First-principles data

| Compound | Symmetry | Case | Functional | Remark | Result |
|---|---|---|---|---|---|
| bare Mo(110) | - | Ti atom (bonded to 4 O) of intact adsorbed Ti(OiPr)4, coverage 0.65 per nm² | r2SCAN on r2SCAN+rVV10 geometries | - | ground-state Bader charge of Ti 1.93 e; q<sub>Bader</sub>(Ti) with the core hole (hole charge included) 1.56 e; adsorbate's uptake of Bader electrons in response to core ionisation (overstates the charge transfer) 1.20 |
| N-terminated ε-TaN(10-11) with subsurface interstitial F | - | weakest-bound of 4 F_ads per cell (4.8 nm⁻²) taken to its lowest-energy site with depth between 2.15 and 4.3 Å, the rest remaining F_ads | rev-vdW-DF2 | - | F vibrational frequency (lowest of three modes, frozen lattice) 498 cm-1; vibrational wavenumber of F in the frozen host (intermediate mode of three) 518 cm-1; highest of three vibrational eigenfrequencies with only the F atom free to move 535 cm-1 |
| MgF<sub>2</sub>(110) | - | ligand transfer F* + BCl3 → Cl* + BFCl2, which hands Cl to a top Mg atom (originally bonded to 5 F), in-plane supercell area: 1.58 nm2 | r2SCAN+rVV10 | not checked against measurements | ΔE of the deepest bound state found vs. the separated reactants -1.24 eV |
| gas-phase reaction CH3CH2N(CH3)CH3 → N(CH3)2 + C2H5 | - | - | ωB97M(2)//PBE0-D3(BJ) | - | ΔH<sub>r</sub>(T = 298 K) 333.0 kJ/mol |
| Al2SbAs | P-4m2 | Ge on Sb's site, an ordered alloy | DD-RSH-CAM | - | d<sub>NN</sub>(Ge–Al) at q = 0 2.47 Å; off-centre displacement of the Ge atom at charge 0 0.09 Å; d<sub>NN</sub>(Ge–Al) at q = -1 2.45 Å; off-centre displacement of the Ge atom at charge -1 0.00 Å |
| amorphous Ga-Zn-O with Ga:Zn = 1:2 | - | O atom (bonded to 4 Zn; 3.35 Å from the defect) at interstitial H (charge +1; as a hydroxyl; nearest metals Zn at 2.3 Å, Zn at 2.5 Å, Ga at 2.6 Å, Zn at 2.8 Å and Ga at 2.9 Å) | r2SCAN meta-GGA | not checked against measurements; a learned potential made the glass; includes a lasting rearrangement of the glass; without the cell's charged background, about 0.2 eV higher per unit of positive charge; with the core hole its sign may differ | initial-state contribution to the O 1s binding energy shift from the average over O atoms in the defect-free film 0.03 eV; defect-induced initial-state shift in the O 1s binding energy of the same atom -0.32 eV |
| wurtzite Al<sub>0.67</sub>Sc<sub>0.33</sub>N(0001) thin-film capacitor with its top and bottom Al(111) electrodes shorted together | - | 8 cation planes thick, ordered alloy with zigzag chains of the rarer cation, fcc Al strained to fit the film, abrupt single-domain model, polarized from bottom to top, with one N vacancy in the layer of cation plane 7 from the bottom, one per 55 Å², neutral cell, planes counted from the interface that the polarization points away from | r2SCAN+rVV10 | not checked against measurements; an electrode reconstructed | layer-averaged cation Bader charge (cation layer 7) 1.98 e; layer-averaged cation Bader charge (cation layer 8) 2.01 e |
| reaction of SiH<sub>2</sub>I<sub>2</sub> with Si<sub>2</sub>Cl<sub>6</sub> to form SiH<sub>2</sub>ISiCl<sub>3</sub> and SiCl<sub>3</sub>I in the gas phase | - | - | PW6B95-D3(BJ)//ωB97X-D3(BJ) | not checked against measurements | ΔH<sub>r</sub>(T = 298 K) 2.5 kJ/mol |
| H/4H-SiC(000-1) at a coverage of one H on every surface C site | - | etch step (*Si)3CH + CF3(g) → (*Si)3C• + CHF3(g) (CF3• taking H), lateral cell size: 0.98 nm² | rev-vdW-DF2//r2SCAN+rVV10 | not checked against measurements; on the hexagonally stacked one of this polytype's two terraces | binding energy of the reactant to the surface (negative if bound) -0.18 eV; energy of the separated products relative to the separated reactants -0.27 eV; energy change on forming the adsorbed products from the separated reactants -0.58 eV; desorption energy E<sub>des</sub> of the volatile product 0.31 eV |
| the reaction Hf(CH3O)(CH3)* → Hf(CH3)* + CH3O* on Hf/N-terminated HfN(100) | - | - | optB88-vdW//rev-vdW-DF2 | this method puts whole depositions too far uphill | ΔE<sub>r</sub> (each adsorbed species calculated separately) 1.13 eV |
| H interstitial near the interface of SiO<sub>2</sub> and Si<sub>0.5</sub>Ge<sub>0.5</sub>(001) strained to Si | - | depth of 5.4 Å in amorphous SiO<sub>2</sub> from interface 1, 1 O neighbor(s) in charge state +1, 1 Si neighbor(s) in charge state -1 | r2SCAN meta-GGA | one site in one model; one charge is only metastable; its depth differs with its charge; the same calculation in HSE06 missed its lab check | +1/0 trap level above the Si<sub>0.5</sub>Ge<sub>0.5</sub> valence band edge 0.63 eV; 0/-1 trap level above the Si<sub>0.5</sub>Ge<sub>0.5</sub> valence band edge -0.35 eV |
| quartz (silicon dioxide) | No. 154 | Zr<sub>Si</sub>–Ge<sub>Si</sub> complex, charge -1, spin 1/2, about C1 symmetry, nucleus: O with 2 Si at 1.61 to 1.62 Å, 3.2 Å from the atom with the most spin | HSE06 hybrid DFT | a lower, rearranged state exists | isotropic hyperfine interaction with the oxygen-17 nucleus -9.41 MHz; ¹⁷O dipolar hyperfine coupling T (A∥ = a<sub>iso</sub> + 2T) -1.13 MHz; ¹⁷O nuclear quadrupole coupling e²Qq/h -5.74 MHz; asymmetry parameter η 0.18; Voronoi spin population of the atom 0.016 electrons; PAW-sphere s spin population of the atom 0.001 electrons |
| (0001) surface of β-Si<sub>3</sub>N<sub>4</sub> bearing 6.0 NH<sub>2</sub> and 6.0 NH per square nanometer | - | band of the bend of NH bonded to two Si (mixed with the antisymmetric Si-N stretch of NH bonded to two Si; the 2nd highest in wavenumber of 3 such; one mode per cell) at the reacting site after the step N-H* + HfBr4 → N-HfBr3* + HBr, slab model with a cell area of 1.5 nm² | DFT (PBEsol) | such values missed their lab check in r2SCAN+rVV10; the product may have lower forms | ν̃_harm 1106 cm-1 |
| amorphous multicomponent oxide with In, Ga and Zn cations in a mole ratio of 3:2:1 | - | In atom (bonded to 5 O; to 6 O without the defect; 2.34 Å from the defect) at an O vacancy (charge +2; the missing O was bonded to 4 In; nearest metals In at 2.3 Å, In at 2.4 Å, In at 2.6 Å, In at 2.7 Å and Ga at 3.3 Å) | r2SCAN meta-GGA | not checked against measurements; a learned potential made the glass; the structure isn't a minimum in HSE06; without the cell's charged background, about 0.2 eV higher per unit of positive charge; with the core hole its sign may differ | initial-state contribution to the In 1s binding energy shift from the average over In atoms in the defect-free film 0.25 eV; defect-induced initial-state shift in the In 1s binding energy of the same atom 0.32 eV |
| wurtzite aluminium nitride | - | K<sub>Al</sub> defect, charge +1, spin 3/2, about C3v symmetry, nucleus: N with 3 Al at 1.89 to 1.91 Å and 1 K at 2.33 Å, with the most spin, mean of 3 alike | HSE06 hybrid DFT | a state with opposed spins is lower; the ground state is unsure | a<sub>iso</sub>(¹⁴N) 7.72 MHz; dipolar hyperfine coupling T of ¹⁴N (A∥ = A<sub>iso</sub> + 2T) 12.7 MHz; ¹⁴N NQCC 5.32 MHz; asymmetry parameter η 0.03; Voronoi spin population of the atom 0.805 electrons; PAW-sphere s spin population of the atom 0.019 electrons |
| hexagonal lanthanum(III) oxide | No. 164 | Co<sub>La</sub> defect, spin state with total moment 6 μB for defect charge +2 and 5 μB for defect charge +1 | r2SCAN meta-GGA | the same atoms are lower as another defect; the spin is unsure; one charge would lose its carrier to a band; from an extrapolated curve; such values missed their lab check | structural relaxation energy of the q = +2 state from the atomic positions of the q = +1 state 0.70 eV; HR factor, q = +2, starting at the q = +1 geometry 28 |
| orthorhombic silicon carbodiimide nitride (Si<sub>2</sub>CN<sub>4</sub>) | No. 41 | P<sub>i</sub> defect, atoms exchanged with reservoirs of the pure elements | HSE06 hybrid DFT | a lower state may be missing; not checked against measurements | formation energy in the -2 charge state with the Fermi level at the valence band maximum 10.88 eV; formation energy in the -3 charge state with the Fermi level at the valence band maximum 15.81 eV |
| amorphous multicomponent oxide with In, Ga and Zn cations in a mole ratio of 4:1:1 | - | Ga atom (bonded to 4 O at 1.84 to 1.87 Å), no defects, quench #7 | r2SCAN meta-GGA | such values missed their lab check; a learned potential made the glass | ⁷¹Ga C_Q -17.9 MHz; electric field gradient asymmetry parameter 0.66 |
| reaction Ni(acac)* + H* → Ni* + Hacac* on Ni/Si-terminated NiSi(010) (axes b < a < c) | - | Hacac: acetylacetone (enol), acac: acetylacetonate | rev-vdW-DF2 | this method missed its lab check; the saddle is only one stage's, and another may be higher; DFT didn't follow the whole path | activation energy relative to the separately adsorbed reactants 1.25 eV |
| second intermediate in the aqueous cleavage of the Si-N bond of SiF2-NH in the ring SiF2NH(SiH2NH)3 (a cluster model of silicon nitride) by HF | - | 3 further explicit waters, etchant at 1 mol/L, associative path; at this point: adduct | ωB97M-V/SMD//B3LYP-D4 | - | Wiberg bond order between the central Si and the leaving N 0.54; net atomic charge of the silicon centre from intrinsic atomic orbitals 1.94 e; charge of the departing N atom in the intrinsic atomic orbital basis -0.97 e |
| polar orthorhombic HfO<sub>2</sub> (space group 29) with cation-site Al at 12.5% and compensating O vacancies on 3.12% of the O sublattice | - | (111) film, 0% biaxial strain, Hf<sub>28</sub>Al<sub>4</sub>O<sub>62</sub> SQS cell, homogeneous polarization switching with polar and spacer layers interchanged | r2SCAN+rVV10 | not checked against measurements; a more distorted form of the stress-free polar phase is lower | end-point energy difference of the switching path (final minus initial) at fixed dopant arrangement -23.0 meV per formula unit; half the switched polarization along c 32.8 μC/cm²; out-of-plane P<sub>s</sub> 19.1 μC/cm² |
| aqueous cleavage of the Ge-O bond of Ge(GeH3)3-OGeH3 (a cluster model of germanium's native oxide) by H2O2 (keeping its O-O bond) | - | explicit solvation by 3 extra waters, 1 molar etchant, direct channel, not via an adduct | PBE0-D3(BJ)/SMD//B3LYP-D4 | this method missed its lab check; the change with temperature is unreliable; rough, as its top isn't a saddle | log10 of the Eyring rate constant per bond (s⁻¹) at 80 °C and 1 M etchant -4.8 |
| the aqueous cleavage of the Si-C bond of Si(OH)F2-CH2SiH3 (a cluster model of SiC or SiCO) by NH2O⁻ | - | 3 further explicit waters, etchant at 1 mol/L, associative path | LC-ωPBE-D3(BJ)/SMD//B3LYP-D4 | this method missed its lab check; the change with temperature is unreliable | log10 of the Eyring rate constant per bond (s⁻¹) at 80 °C and 1 M etchant -4.9 |
| O<sub>3</sub> on clean IrO<sub>2</sub>(110) | - | molecular adsorbate, areal density 0.83 nm⁻² | r2SCAN+rVV10 | the thin slab distorts | net Bader charge of the adsorbate -0.67 e; Φ(with adsorbate) − Φ(without adsorbate) 0.41 eV |